DFT results

crystal & symmetry & system & method & remark & E_vac − EF [eV] & experiment \\
\hline
trigonal Mn3FeTe4 & P-3m1, no. 164 & (10-10)-oriented surface, 10.6 Å slab & optB88-vdW & - & 4.68 & - \\
monoclinic As4P3I3 & Cm, no. 8 & sheet, 4-layer & PBE+D3(BJ) & doubtful: the k-mesh, or the interpolation on it, may be too coarse & 5.18 & - \\
ScGe2SbSe5 & P3m1 & sheet, 2 layers & LDA & doubtful & 6.46 & - \\
cubic Mo & Im-3m, no. 229 & (0 0 1)-oriented surface, 7.9 Å slab & r²SCAN & - & 3.86 & work function = 4.53 eV (bcc, single crystal, (001) face) \\
Nb3Au2 & - & (001) film, ≈8 Å thick, Au → Zn substitution at the outermost Au sites & PBEsol & - & 4.52 & - \\
monoclinic TiNbCu2 & P2/m, no. 10 & (0 0 1)-oriented surface, 8.8 Å slab & PBE & - & 4.45 & - \\
hexagonal MoP & P-6m2, no. 187 & (11-20)-oriented surface, 6.4 Å slab & PBE & - & 4.67 & - \\
Mo3WSi8 & Immm & (010) surface, 3.9 Å film & PBEsol & - & 4.51 & - \\
Mn2RuGe & Ama2 & (100) surface, 4.1 Å film & RPBE & - & 4.40 & - \\
orthorhombic CoAuSi2 & Pmn21, no. 31 & (1 0 0)-oriented surface, 3.5 Å slab & vdW-DF-cx & - & 4.63 & - \\
RuPdGe2 & Pmn21 & (010) surface, 11.6 Å film & HSE03 & - & 4.83 & - \\
monoclinic Ni2Cu3 & C2/m, no. 12 & (0 0 1)-oriented surface, 8.0 Å slab & PBE & - & 4.47 & - \\
rhombohedral CoAuIn4 & R-3m, no. 166 & (11-20)-oriented surface, 6.8 Å slab & r²SCAN & - & 4.34 & - \\
rhombohedral SrSi2 & R-3m, no. 166 & (11-20)-oriented surface, 9.7 Å slab & PBE & - & 3.29 & - \\
Ru & - & (001) film, ≈10 Å thick, Ru → Co substitution at the outermost Ru sites & LDA & doubtful & 4.86 & - \\
fcc La & - & (0 0 1)-oriented surface, 7.7 Å slab & PBEsol & - & 2.91 & La (α, hexagonal, P63/mmc): work function = 3.5 eV \\
tetragonal TiTaRu2 & P4/mmm, no. 123 & (1 1 0)-oriented surface, 4.3 Å slab & PBEsol & - & 4.45 & - \\
ZrPI & - & Te substituting for I in a sheet, 6.25% Te & r²SCAN & doubtful & 6.68 & - \\
SrCaN & P2/m & (110) surface, 12.6 Å film & PBEsol & - & 2.24 & - \\
NaCl-type LuBi & - & (0 0 1)-oriented surface, 6.2 Å slab & LDA & doubtful & 4.50 & - \\
L21 VFe2Al & - & (1 1 0)-oriented surface, 4.0 Å slab & PBEsol & doubtful & 4.73 & - \\
trigonal HfTe2 & P-3m1, no. 164 & sheet, 3-layer & optB88-vdW & - & 4.98 & - \\
ThCr2Si2-type LaCo2P2 & - & (1 0 1)-oriented surface, 7.1 Å slab & PBEsol & - & 4.26 & - \\
orthorhombic Ni2GaAs & Pmn21, no. 31 & (1 0 0)-oriented surface, 10.4 Å slab & vdW-DF2 & - & 4.72 & - \\
fct CoPt & - & (1 1 0)-oriented surface, 7.5 Å slab & PBEsol & - & 5.20 & - \\
Ta2BP & - & (11-20) film, thickness ≈ 8 Å, indices referred to the ordered cell, Al substituted for the outermost B & WC & - & 4.74 & - \\
orthorhombic ordered Hf0.5Ti0.5Si2 & F222, no. 22 & (1 1 0)-oriented surface, 4.2 Å slab & PBEsol & - & 3.65 & - \\
alpha-Sr & - & (0 0 1)-oriented surface, 18.0 Å slab & PBE & - & 2.46 & Sr (Fm-3m): work function = 2.76 eV \\
ordered W0.5Mo0.5Si2 & - & (010) film, t_film ≈ 8 Å, surface ∥ parent {001}_tet, Ge replacing the outermost Si & revPBE+SOC & - & 4.27 & - \\
tetragonal Ni2ZnGa & P4/mmm, no. 123 & (1 1 0)-oriented surface, 10.1 Å slab & r²SCAN & - & 4.82 & - \\
rhombohedral Au2CuSn3 & R-3c, no. 167 & (11-20)-oriented surface, 3.7 Å slab & PBEsol & - & 4.37 & - \\
TaMo4 & - & (0001) film, approx. thickness: 14 Å, orientation: {111} (parent cubic basis), substitution: Re for outermost Mo & PBE & - & 4.52 & - \\